DFT results

MoReS4 [P-3m1] by optB88-vdW (remark: doubtful: it includes the strain energy of another functional's geometry) => heat of formation -0.76 eV atom⁻¹